* non-crystalline Ga-Zn oxide of metal composition Ga:Zn = 1:5, Zn atom (neighbours O at 1.94, 1.96, 1.99 and 2.11 Å; nearest metal Zn at 2.89 Å; 3.43 Å from the defect) at interstitial H (charge 0; as H on metal; nearest metals Zn at 1.7 Å, Zn at 1.7 Å, Ga at 2.9 Å, Zn at 3.0 Å and Zn at 3.1 Å): DFT-r2SCAN (remark: a learned potential made the glass; the structure isn't a minimum in HSE06; the isotropic part lacks core polarization; this form is never the stable one in HSE06) ⁶⁷Zn Fermi contact coupling constant -9.2 MHz, ⁶⁷Zn hyperfine principal value (smallest in magnitude) -8.0 MHz, intermediate-magnitude principal value of the ⁶⁷Zn hyperfine tensor -8.7 MHz, ⁶⁷Zn hyperfine tensor eigenvalue of greatest magnitude -11.0 MHz
* ScCuGe (P-62m, No. 189), r2SCAN-optimized geometry: DFT-HSE06 average carrier speed at the Fermi level 4.68 ×10⁵ m/s
* adsorbed cyclo-CH$_{2}$CH$_{2}$CH$_{2}$CH$_{2}$CH$_{2}$CH$_{2}$CHCH on the (111) surface of rhodium: detailed balance with unit sticking on r²SCAN+rVV10//rev-vdW-DF2 (remark: the same calculation in rev-vdW-DF2 missed its lab check on binding energies; the slab's lower magnetic state isn't used) log10 of the rate constant for desorption in s⁻¹ at 200 °C -3.6, log10 of the rate constant for desorption in s⁻¹ at 300 °C 0.1, log10 of the rate constant for desorption in s⁻¹ at 400 °C 2.6
* WSi$_{2}$ (I4/mmm, No. 139), C11b phase, (001) equibiaxial tensile strain, relaxed along the plane normal: DFT-r2SCAN (remark: past the first instability in r2SCAN) mean in-plane Cauchy stress at a biaxial strain of 14% 38.3 GPa, mean in-plane Cauchy stress at a biaxial strain of 16% 38.6 GPa, mean in-plane Cauchy stress at a biaxial strain of 18% 37.6 GPa
* decomposition of the BF adsorbate to B and F adatoms on tungsten (110): optB88-vdW//rev-vdW-DF2 (remark: the same calculation in rev-vdW-DF2 missed its lab check) reaction barrier measured from the adsorbed reactant 1.36 eV
* InGaZnO$_{4}$ in a low-density amorphous state at 5.53 g/cm³, In atom (bonded to 5 O; 3.67 Å from the defect) at an O vacancy (charge 0; the missing O was bonded to 2 In and 1 Ga; nearest metals Ga at 1.2 Å, In at 1.8 Å, In at 2.6 Å, Ga at 3.3 Å and Zn at 3.6 Å): DFT-r2SCAN (remark: not checked against measurements; a learned potential made the glass; with the core hole its sign may differ) initial-state In 1s core-level binding energy shift relative to the In average in the defect-free film -0.01 eV, In 1s BE shift (initial state only, same atom, defective minus pristine) 0.03 eV
* CH adsorbed on Ni/Si-terminated NiSi(111) precovered with 13.0 Si per nm², 1.16 nm² cell: RPBE//rev-vdW-DF2 (remark: the same calculation in rev-vdW-DF2 missed its lab check on clean surfaces) reaction energy of formation from gaseous CH$_{4}$ and gaseous H$_{2}$ 1.36 eV, adsorption energy difference from the bare surface (positive if weaker) 0.06 eV
* gas-phase reaction Sc(NEtMe)3 → ScH(NEtMe)2 + MeN=CHMe: PBE0-D3(BJ) absolute wavenumber of the transition state's imaginary normal mode 258 cm⁻¹, r‡(C···H), breaking 2.137 Å, r‡(Sc···N), breaking 2.227 Å, forming Sc-H bond length in the transition state 1.928 Å
* CuAl2 (I4/mcm), dissolved W, rich limits set by the pure elements or spontaneous vacancies, ignoring other compounds: DFT-r2SCAN (remark: this method missed its lab check) activation energy for Al-vacancy-mediated diffusion at equilibrium under Cu-rich conditions, referenced to the most stable site 2.14 eV, equilibrium E$_{a}$ for Al-vacancy-assisted diffusion from the ground-state site, Al-rich 2.38 eV
* amorphous In-Ga-Zn-O (In:Ga:Zn = 2:1:3), In atom (bonded to 6 O; 3.95 Å from the defect) at an O vacancy (charge 0; the missing O was bonded to 2 In, 1 Ga and 1 Zn; nearest metals Ga at 1.7 Å, In at 2.1 Å, In at 2.4 Å, Zn at 2.7 Å and Zn at 2.9 Å): DFT-r2SCAN (remark: not checked against measurements; a learned potential made the glass; it may ionize in a larger cell; with the core hole its sign may differ) initial-state In 1s core-level binding energy shift relative to the In average in the defect-free film 0.23 eV, In 1s BE shift (initial state only, same atom, defective minus pristine) 0.06 eV
* non-crystalline In-Ga oxide of metal composition In:Ga = 3:1, O atom (bonded to 2 In and 1 Ga; 2.70 Å from the defect) at an O vacancy holding two H (charge 0; as two H on metals; the missing O was bonded to 2 In and 2 Ga; nearest metals Ga at 2.1 Å, In at 2.1 Å, Ga at 2.2 Å, In at 2.5 Å and Ga at 3.3 Å): LAK on r²SCAN geometries (remark: such values missed their lab check; a learned potential made the glass) electric quadrupole coupling constant C_Q of the O-17 nucleus 4.18 MHz
* wurtzite AlN (P6$_{3}$mc, No. 186), Fe$_{i}$ center, neutral defect with 2 unpaired electrons, concentration 1 × 10²⁰ cm⁻³: PBEsol (partly with r²SCAN force constants) + T-matrix and Boltzmann transport (remark: the same calculation in r2SCAN missed its lab check; leaves out scattering by the defect's spin or reorientation) mean phonon relaxation rate due to defect scattering at 2 THz 1.6 ns⁻¹, mean phonon relaxation rate due to defect scattering at 3 THz 44 ns⁻¹, mean phonon relaxation rate due to defect scattering at 4 THz 83 ns⁻¹, mean phonon relaxation rate due to defect scattering at 6 THz 150 ns⁻¹, mean phonon relaxation rate due to defect scattering at 8 THz 120 ns⁻¹, mean phonon relaxation rate due to defect scattering at 12 THz 83 ns⁻¹
* amorphous SiO2 with 4.1 Si-CH3 per nm², O atom (in OH; bonded to H, and to Si of the surface; donating an H bond to O) of reacted H2O2 (split into OH (on Si) and CH4O (with CH3 from the slab, with no bond to the surface)), coverage 0.69 per nm²: r²SCAN on r²SCAN+rVV10 geometries (remark: one small patch, and a learned potential made the glass; other products may be lower) Bader charge on O in the ground state -1.51 e, Bader charge of O with the core hole (hole charge included) -0.88 e, increase in the adsorbate's Bader electron population with the core hole (an overestimate of the charge transfer) 0.23
* atomic H adsorbed on bare tetragonal W2N(001), of the β-Mo2N type, surface coverage 0.68 /nm²: r²SCAN+rVV10 (remark: the surface is metastable, as it has a lower form) shortest interfacial H-W bond, adsorbate H to substrate W 1.74 Å
* the reaction MoOCl4* → MoOCl3* + Cl* on Si-terminated Mo5Si3(110): r²SCAN+rVV10//rev-vdW-DF2 (remark: this method puts whole depositions too far uphill; a bond is so stretched that an adsorbate may be little more than its pieces) energy change of the surface reaction, each species adsorbed on its own -1.21 eV
* amorphous Ga2O3, Ga atom (bonded to 4 O; 3.74 Å from the defect) at an O vacancy (charge 0; the missing O was bonded to 3 Ga; nearest metals Ga at 1.5 Å, Ga at 1.6 Å, Ga at 2.2 Å, Ga at 3.4 Å and Ga at 3.5 Å): DFT-r2SCAN (remark: such values missed their lab check; a learned potential made the glass) ⁷¹Ga QCC (C_Q) 25.6 MHz, quadrupole asymmetry parameter η 0.14
* ZrO$_{2}$ (polar orthorhombic Pca2₁) doped with Mg on 3.12% of the cation sublattice and charge-balanced by vacancies on 1.56% of O sites, (111) epitaxial film, biaxial strain of +1%, alloy modelled by one Zr$_{31}$MgO$_{63}$ SQS, spatially uniform switching where the spacer layers turn polar and the polar layers turn into spacers: DFT (LDA) (remark: the same calculation in r2SCAN+rVV10 missed its lab check; real films switch at far lower fields) E$_{c}$ (intrinsic, max. path slope, forward) 8.5 MV/cm, intrinsic E$_{c}$ from the steepest slope of the path (backward) 6.6 MV/cm
* diamond(100)(2×1) + 19.8 F/nm², adsorbed on the bare symmetric-dimer surface, reaction 1/2 F2(g) → F(surface), 1.01 nm² surface cell: RPBE//r²SCAN+rVV10 (remark: r2SCAN+rVV10 missed its lab check on metals; a rebuilt layer, which a real surface needn't reach; r2SCAN+rVV10's magnetism here may be an artefact; this coverage is unstable against its neighbours, or a lower structure was missed) coverage-averaged reaction energy, 0 → this coverage -2.60 eV, ΔE$_{r}$ averaged over the coverage interval starting at 15.8 nm⁻² and ending at this coverage -0.03 eV
* pair of neutral C and Xe atoms in vacuum, lowest electronic state found, unrestricted calculation: scalar-relativistic r²SCAN net number of unpaired spins at a separation of 1.6 Å 2, net number of unpaired spins at a separation of 1.8 Å 2, net number of unpaired spins at a separation of 2 Å 2, net number of unpaired spins at a separation of 2.2 Å 2, net number of unpaired spins at a separation of 2.4 Å 2
* γ-CuBr: RPBE//rev-vdW-DF2 (remark: not checked against measurements) G$_{f}$ at 200 °C vs. solid Cu and Br$_{2}$ gas at 1 bar (harmonic) -0.076 eV/atom, G$_{f}$ at 300 °C vs. solid Cu and Br$_{2}$ gas at 1 bar (harmonic) -0.046 eV/atom, G$_{f}$ at 400 °C vs. solid Cu and Br$_{2}$ gas at 1 bar (harmonic) -0.017 eV/atom
* MoOCl$_{4}$ adsorbed at the fluorinated (0001) face of α-Al$_{2}$O$_{3}$, 15.3 bridging F per square nanometre, adsorbed as the whole molecule, 0.73 per square nanometre: RPA@PBEsol//r²SCAN+rVV10 (remark: not checked against measurements) E$_{ad}$ (negative values indicate attraction to the surface) -0.31 eV
* Ag(111) with 0.9 Br per nm² on its terrace, etch step *Ag + *Br → AgBr(g) (the Ag is an adatom, and takes Br from the terrace), 1.15 nm² cell: transition-state theory on RPBE//r²SCAN+rVV10 (remark: not checked against measurements; the products lie above the transition state; the saddle may be that of another motion) log10 of the rate constant for crossing the barrier (in s⁻¹) at 25 °C 11.5, log10 of the rate constant for crossing the barrier (in s⁻¹) at 250 °C 11.8, log10 of the rate constant for crossing the barrier (in s⁻¹) at 600 °C 12.0
* unsupported (101) nanosheet comprising 8 cationic layers of orthorhombic Pca21-HfO$_{2}$, polar axis along c, N-for-O substitution on the positive face and H⁺ adsorption on the negative face, 1 of each per 36 Å² cell: r²SCAN+rVV10 (remark: the same calculation in HSE06 missed its lab check; sensitive to the arrangement of H; the k-mesh can miss a band edge) ionisation energy I from bulk E$_{v}$ at the surface with positive bound charge 6.84 eV, ionization energy from the bulk VBM at the negative polar surface 6.08 eV
* the aqueous cleavage of the Ge-O bond of GeH(GeH3)2-OH (a cluster model of germanium) by HF, 3 further explicit waters, etchant at 1 mol/L, associative path: ωB97M-V/C-PCM//B3LYP-D4 (remark: this method missed its lab check; no saddle was found, so a constrained structure stands in for it; in ωB97M-V/SMD it lies below a neighboring minimum, so is no barrier from that side) free energy of the second transition state (Ge–O bond breaking) relative to the isolated reactants at 25 °C 19.7 kJ mol⁻¹
* Si dangling bond with two C back-bonds and one N back-bond near the nitridated SiO$_{2}$/4H-SiC(11-20) interface, 0.6 Å into the 4H-SiC from interface 2, total charge 0, reaction: Si• + H2 → Si-H + H: r²SCAN+rVV10 (remark: one path at one site in one model; the end was held apart, and is no minimum; the same calculation in HSE06 missed its lab check) reaction energy, ΔE 0.46 eV
* rutile TiO2 with 2 Al for Ti and 1 O vacancy in 8 formula units, lowest arrangement found, (100) film at 0% biaxial strain, space group Cm, the ideal rutile cell's axes: DFT (LDA) (remark: not checked against measurements) a 4.504 Å, b 4.504 Å, unit cell parameter c 2.927 Å, volume per formula unit 29.68 Å³, largest cell-angle deviation Δθ$_{max}$ from 90° 1.7 degrees
* gaseous Ni(CO)(CNMe), name: carbonyl(methyl isocyanide)nickel: ωB97X-D3(BJ) shortest center-to-ligand Ni-C distance 1.740 Å, center-to-ligand d$_{max}$(Ni–C) 1.851 Å, θ(C–Ni–C) 176 degrees
* bare CoSi2(111), ending in a Si-Co-Si trilayer, surface Si atom (bonded to 4 Co and 3 Si, and to W of the adsorbate; 1.6 Å below the adsorbate-free surface's top heavy atom) beside reacted WCl5 (split into Cl2W (on Co and Si), 2 × Cl (on Si) and Cl (on Co and Si)), coverage 0.91 per nm²: r²SCAN ΔSCF on r²SCAN+rVV10 geometries (remark: its lab check passed, but had no case like this; other products may be lower) Si 2p3/2 XPS peak position on a Fermi-referenced binding-energy scale calibrated with one measured line 99.35 eV, ΔBE(Si 2p3/2) vs. the substrate peak -0.04 eV, ΔBE_initial(Si 2p3/2) vs. substrate peak 0.01 eV, relaxation contribution to the Si 2p3/2 chemical shift with respect to the substrate peak -0.05 eV
* gaseous ScCl3(C2H4), name: trichloro(ethylene)scandium: ωB97M-V//ωB97X-D3(BJ) E(cation, rearranged minimum) − E(cation, neutral geometry) -0.91 eV, anion energy change on optimisation from the neutral molecule's geometry -0.79 eV
* clean β-Si$_{3}$N$_{4}$(0001) surface, O atom (in OH; bonded to H, and to Si of the surface; donating an H bond to N) of reacted H2O (split into OH (on Si) and H (on N)), at a coverage of 0.67/nm²: r²SCAN ΔSCF on r²SCAN+rVV10 geometries (remark: not checked against measurements; the surface is metastable, as it has a lower form; other products may be lower) O 1s BE shift from O with 2 bonded H neighbors in H$_{2}$O vapor -2.86 eV, initial-state component of the O 1s binding energy shift with respect to O coordinated by 2 H atoms in gaseous H$_{2}$O -0.12 eV, final-state term of ΔBE(O 1s) vs. gas-phase H$_{2}$O (reference O bonded to 2 H) -2.74 eV
* cubic (B1) AlN with 8.33% cation-site Ca and 8.33% anion-site O substitution, zero stress, one Al$_{44}$Ca$_{4}$N$_{44}$O$_{4}$ special quasirandom structure (SQS): DFT-PBEsol (remark: the same calculation in HSE06 missed its lab check) calculated VBM–CBM gap (counting any defect levels) 3.77 eV
* Cu (Fm-3m, No. 225), Mo-S pair (Mo on Cu's site and S on Cu's site), 108-site supercell, 3.92 Å apart, on lattice sites 3.57 Å apart, sharing no host neighbours: PBEsol on rescaled r²SCAN geometries (remark: the same calculation in r2SCAN missed its lab check on indium's pairs in Cu and Ag; the interaction reaches far, so further shells and periodic images may matter) E$_{b}$ (positive if bound) -0.146 eV